Computed values

zinc-blende BN, complex formed by a substitutional carbon impurity at the boron site and a substitutional carbon impurity at the boron site, charge +1, spin 1/2, about Cs symmetry, nucleus: B with 4 N at 1.55 to 1.57 Å, 2.35 Å from the atom with the most spin, mean of 2 alike | r2SCAN on HSE06 geometries | nuclear quadrupole coupling constant of ¹¹B: 0.41 MHz | N↑ − N↓ in the atom's Voronoi cell: 0.019 electrons
p(2×2) asymmetric-dimer phase of clean Si₀.₅Ge₀.₅(100), surface Si atom (bonded to 3 Ge, and to Cl of the adsorbate; 0.5 Å below the adsorbate-free surface's top heavy atom) beside reacted SiH2Cl2 (split into ClH2Si (on Ge) and Cl (on Si)), at a coverage of 0.82/nm² | PBEsol ΔSCF on r2SCAN+rVV10 geometries (remark: its lab check passed, but had no case like this; one random arrangement of the alloy; other products may be lower) | Si 2p3/2 binding energy (referenced to the vacuum level of the adsorbate-free surface, calibrated to one measured line): 105.04 eV | Si 2p3/2 core-level shift with respect to the substrate line: 0.75 eV
Hf-substituted Zn₂SnO₄ (P₄₁₂₂) (6.25% Sn-site substitution, [Hf] = 7.7×10²⁰ cm⁻³), regularly spaced neutral dopants, constrained to the pristine r2SCAN cell, no SO coupling | LAK on r2SCAN geometries (remark: not checked against measurements) | number of mobile carriers per dopant in the bands of the host: 0.00
Mo in Im3̄m, vacancy-assisted calcium migration, substitutional on the Mo site, paired with V_Mo | optB86b-vdW on r2SCAN geometries (remark: not checked against measurements) | migration energy for three-dimensional diffusion: 1.46 eV | highest saddle-point energy for solute jumps, relative to the most stable solute–vacancy pair: 0.27 eV | solute–vacancy binding energy (positive = attractive): 0.50 eV
HfSiO4 in I41/amd, Si on Hf's site next to a vacancy of Hf, charge 0, spin 1, about C1 symmetry, nucleus: Hf with 8 O at 1.99 to 2.37 Å, 2.37 Å from the atom with the most spin | HSE06 (remark: the isotropic part lacks core polarization) | isotropic hyperfine coupling constant of ¹⁷⁷Hf: -5.83 MHz | ¹⁷⁷Hf dipolar HFC A_dip (A∥ = A_iso + 2A_dip): -0.25 MHz
bixbyite Y₂O₃, substitutional nitrogen impurity at the oxygen site, M_tot = 2 μ_B at q = +3, M_tot = 1 μ_B at q = +2 | r2SCAN (remark: it has rearranged away from the named sites; one charge is never the lowest (negative U); such barriers missed their lab check, and real ones can be far lower) | classical electron trapping barrier from configuration-coordinate potential energy curves, defect charge +3 before capture: 2.39 eV
gas-phase dissociative ionization e⁻ + LaCp2(SH) → LaCp2 + SH⁺ + 2 e⁻ | B2GP-PLYP-D3(BJ)//ωB97X-D3(BJ) (remark: not checked against measurements) | thermodynamic threshold (T = 0 K): 14.40 eV
bare Cu(111), band of the S-C stretch of CH2 bonded to C and S (one mode per cell) at the reacting site after the step EtSH → SEt* + H* (EtSH dissociates at a bond to H), 0.9 nm² cell | r2SCAN+rVV10 (remark: such values missed their lab check in r2SCAN+rVV10; the product may have lower forms) | harmonic normal-mode frequency: 605 cm-1 | harmonic freq. (deuterated, H → D): 568 cm-1
OsAl in Pm3̄m, bound Ar–vacancy pair, with the vacancy on the Al site,, 7 Al and 4 Os around Ar, with one Os hop giving V_Os + Os_Al | PBEsol on rescaled r2SCAN geometries (remark: not checked against measurements; the small cell strains the interstitial, raising its energy; the lone vacancy reconstructs, with one Os atom moved from its own site to a site of Al) | binding energy E_b between the vacancy and the Ar interstitial (zero-point vibrations omitted, positive if binding is favourable): 6.22 eV | E_b(Ar–vacancy) for interstitial Ar (positive = bound, incl. r²SCAN ZPE): 6.24 eV
Mn5 cluster adsorbed on the bare WC(0001) surface with W termination, minimum-energy configuration found, non-reacted with the surface | r2SCAN+rVV10 (remark: this method missed its lab check) | energy per atom to break the cluster up completely into isolated adatoms on the surface: 0.33 eV | E_detach (one atom to an isolated adatom): 0.55 eV | cluster binding energy per atom with respect to atoms in vacuum (> 0 if bound): 3.39 eV | reaction energy for dissociation into adsorbed fragments of 3 and 2 atoms: 0.67 eV
wurtzite AlN in P63mc, Tc on Al's site, net spin 1 μB at charge +1 and 0 μB at charge 0 | HISS (remark: such values missed their lab check) | relaxation energy in charge state +1, from the equilibrium geometry of charge state 0: 0.74 eV | S_HR in charge state +1, from the geometry of charge state 0: 12 | effective phonon energy at charge +1, +1/0 configuration coordinate: 55 meV | relaxation energy in charge state 0, from the equilibrium geometry of charge state +1: 0.75 eV | S_HR in charge state 0, from the geometry of charge state +1: 12 | effective phonon energy at charge 0, +1/0 configuration coordinate: 54 meV
wet-etch reaction in which liquid water breaks the Si-Si bond of silicon modeled as a SiH₂(SiH₃)-SiH₃ cluster, model with 2 extra explicit waters, reacting directly in pure water without forming an adduct | DLPNO-CCSD(T)/CBS//B3LYP-D4 plus ωB97M-V/SMD solvation (remark: this method missed its lab check) | free energy of the pre-reaction complex with respect to the isolated reactants at 25 °C: 26.7 kJ mol⁻¹ | G_rel(TS) referenced to separated reactants, Si-O bond making, Si-Si bond breaking plus H transfer, 25 °C: 168.1 kJ mol⁻¹ | Gibbs free energy of the product complex relative to the separated reactants at 25 °C: -36.0 kJ mol⁻¹